DFT-PBEsol run on ordered Mg0.5Zn0.5Te in R3m, +0.75% biaxial strain parallel to (0001) finished: E(ε) − E(0) = 0.609 meV per atom, mean in-plane normal stress in the tension-positive convention = 0.570 GPa
GFN1-xTB (tight binding) run on Ga2Al3P3As2 in R3m, -1% biaxial strain in the (0001) plane finished: E(ε) − E(0) = 1.994 meV per atom, mean in-plane normal stress in the tension-positive convention = -1.487 GPa
DFT (r2SCAN) run on yttrium indate (YInO3) in Pnma, -1.6% biaxial strain parallel to (010) finished: E(ε) − E(0) = 5.380 meV per atom, mean in-plane normal stress in the tension-positive convention = -4.190 GPa
DFT (LDA) run on aluminium thiophosphate (AlPS4) in I-4, +1% biaxial strain parallel to (001) finished: E(ε) − E(0) = 0.270 meV per atom, mean in-plane normal stress in the tension-positive convention = 0.204 GPa
PET-MAD-S 1.6 (machine-learned potential) run on CrV2Nb3 in Cmmm, +2.4% biaxial strain parallel to (001) finished: E(ε) − E(0) = 12.46 meV per atom, mean in-plane normal stress in the tension-positive convention = 5.302 GPa
r2SCAN+SOC run on ordered Pb2CdSe2.5Te0.5 in P-3m1, +1.5% biaxial strain parallel to (0001) finished: E(ε) − E(0) = 3.082 meV per atom, mean in-plane normal stress in the tension-positive convention = 1.160 GPa
PET-OMAD-S (machine-learned potential) run on wurtzite aluminium nitride, +2% axial strain along [0001] at fixed cross-section finished: E(ε) − E(0) = 4.630 meV per atom, longitudinal stress in uniaxial tension (+) or compression (−) = 7.067 GPa
PET-OMAD-S (machine-learned potential) run on ordered Zn0.5Cd0.25Hg0.25S0.75Se0.25 in Pm, +2.4% biaxial strain parallel to (001), zero out-of-plane strain finished: E(ε) − E(0) = 11.22 meV per atom, mean in-plane normal stress in the tension-positive convention = 3.130 GPa